Computed values

monoclinic ZrO2 [P2_1/c], Cd on the Zr site by DD-RSH-CAM => (0/2−) thermodynamic transition level above the valence band edge 1.93 eV, (0/2−) thermodynamic transition level below the conduction band edge 4.35 eV
Ho5Sb3(10-11) [P6_3/mcm], outermost layer half a layer of Ho, subsurface Sb by r2SCAN+rVV10 => mean in-plane tensile surface stress 1.2 N/m
FeMo3S4(100) [P-1], outermost layer Fe, subsurface S by r2SCAN meta-GGA => mean in-plane tensile surface stress -1.3 N/m
CeHf7O16 [P-1], (100) surface, ending in O over O and 2 O by r2SCAN meta-GGA => offset of the empty surface band minimum below the bulk CBM 0.35 eV, mean in-plane tensile surface stress 0.2 N/m